Crystal  Case  Functional  Remark  Result
Si dangling bond (backed by one Ge, one O and one Si) with P in place of the Si near the interface of HfO2/SiO2 on Si0.5Ge0.5(001) strained to Si  in Si0.5Ge0.5, 0.4 Å from interface 4 (lower (001) face of Si0.5Ge0.5, against SiO2)  HISS  one site in one model; not checked against measurements  passivation reaction energy (negative if exothermic) exchanging atoms with black P and Si (Fermi level at mid-gap of Si0.5Ge0.5) -0.37 eV
Si dangling bond (backed by two O and one Si) with P in place of the Si near the interface of SiO2 on Si(111)  1.4 Å into the a-SiO2 from interface 1  r2SCAN  one site in one model; not checked against measurements  passivation reaction energy (negative if exothermic) exchanging atoms with black P and Si (Fermi level at mid-gap of Si) 0.64 eV